DFT results

formula  symmetry  case  theory  remark  result
the reaction SiH4* + F* → SiH3* + HF* on Si-terminated PtSi(011) (axes b < a < c)  -  -  harmonic transition-state theory on r2SCAN+rVV10//rev-vdW-DF2  the same calculation in rev-vdW-DF2 missed its lab check on barriers  log10 of the forward rate constant in s⁻¹ (200 °C, per site at unit coverages) -7.1; log10 of the forward rate constant in s⁻¹ (300 °C, per site at unit coverages) -3.8; log10 of the forward rate constant in s⁻¹ (400 °C, per site at unit coverages) -1.5; log10 of the backward rate constant in s⁻¹ (300 °C, per site at unit coverages) 4.7
Al8Mo3  C2/m  Al interstitial (Al_i), most favourable hollow-site position identified, excluding dumbbell configurations, for the cell choice with β = 101°  RPBE + dilute-defect thermodynamics with r2SCAN vibrations  not checked against measurements  log10 of the equilibrium concentration per lattice site at 400 °C (stoichiometric crystal) -24.4; log10 of the equilibrium concentration per lattice site at 400 °C (0.2 at.% excess Al) -21.7; log10 of the equilibrium concentration per lattice site at 400 °C (0.2 at.% excess Mo) -26.8
lone In adatom on a suspended h-BN sheet, one layer thick, with one SW defect  -  as adsorbed, bottom-side approach  r2SCAN+rVV10  this method missed its lab check; the atom heals the defect  height above the sheet's mid-plane -3.00 Å
gaseous BH(PH3)  -  name: hydrido(phosphine)boron  binary-encounter-Bethe (BEB) theory on Hartree-Fock orbitals with an ωB97M-V threshold  not checked against measurements  electron-impact ionization rate coefficient (Maxwellian electrons, kT = 2 eV) 7.4e-16 m³/s; electron-impact ionization rate coefficient (Maxwellian electrons, kT = 3 eV) 3.7e-15 m³/s; electron-impact ionization rate coefficient (Maxwellian electrons, kT = 5 eV) 1.7e-14 m³/s; electron-impact ionization rate coefficient (Maxwellian electrons, kT = 10 eV) 6.6e-14 m³/s
otherwise H-covered (0001) surface of 4H-SiC  -  reaction CH3* → CH2* + H* (decomposition of an adsorbed fragment; the group's H moves to a surface Si atom that is two bonds from its site) at two neighbouring top atoms (Si-CH3 and bare Si), cell cross-section 0.98 nm² parallel to the surface  rev-vdW-DF2//r2SCAN+rVV10  not checked against measurements  reaction energy 0.65 eV
CH3F* → CH3* + F* on N/Ti-terminated TiN(100)  -  -  optB88-vdW//rev-vdW-DF2  the same calculation in rev-vdW-DF2 missed its lab check  activation barrier from the adsorbed reactant 0.60 eV; energy of the transition state relative to the gas-phase reactant 0.15 eV
monoclinic ZrO2  P2_1/c  interstitial Si (Si_i) diffusion, path: the lowest for long-range travel within one plane, charge +4  r²SCAN  not checked against measurements  lowest principal value of the saddle's elastic dipole less the ground state's orientation average (positive if it expands the crystal) -20.1 eV; middle principal value of the saddle's elastic dipole less the ground state's orientation average (positive if it expands the crystal) 3.7 eV; highest principal value of the saddle's elastic dipole less the ground state's orientation average (positive if it expands the crystal) 15.8 eV
polar Pca2₁ phase of HfO2 with 6.25 cat.% Al and compensating vacancies on 1.56% of O sites  -  (001)-oriented film at -3% biaxial strain, single Hf30Al2O63 special quasirandom structure  LDA  not checked against measurements  lattice constant a 5.012 Å; lattice constant b 4.810 Å; lattice constant c 5.091 Å
zincblende GaAs  F-43m  C interstitial (C_i), charge +1, spin 1/2, about C2v symmetry, nucleus: Ga with 4 As at 2.43 to 2.46 Å, 3.47 Å from the atom with the most spin, mean of 4 alike  HSE06  -  net spin on the atom (in its Voronoi cell) 0.029 electrons; net s spin on the atom (in its PAW sphere) 0.008 electrons; net p spin on the atom (in its PAW sphere) 0.020 electrons; net d spin on the atom (in its PAW sphere) 0.002 electrons
neutral Sn atom interacting with a neutral Hg atom in vacuum  -  lowest state found, impact parameter b = 0, vs. E_cm  scalar-relativistic LDA  not checked against measurements  distance of closest approach (at 1 eV) 2.133 Å; distance of closest approach (at 3 eV) 2.001 Å; distance of closest approach (at 10 eV) 1.785 Å; distance of closest approach (at 30 eV) 1.551 Å; distance of closest approach (at 100 eV) 1.278 Å; distance of closest approach (at 300 eV) 1.023 Å
neutral Ca atom interacting with a neutral Sb atom in vacuum  -  lowest-energy electronic solution found, classical scattering integral over the repulsive part of the pair potential, energy as E_CM  scalar-relativistic ωB97M-V  not checked against measurements  momentum-transfer cross section (at 100 eV) 4.84 Å²; momentum-transfer cross section (at 300 eV) 2.85 Å²; momentum-transfer cross section (at 1000 eV) 1.44 Å²; momentum-transfer cross section (at 3000 eV) 0.716 Å²
the gas-phase dissociative electron attachment e⁻ + GaCl → Ga⁻ + Cl  -  -  CCSD(T)//ωB97X-D3(BJ)  not checked against measurements; an atom's spin-orbit lowering may be too small  thermochemical threshold energy at 0 K 4.46 eV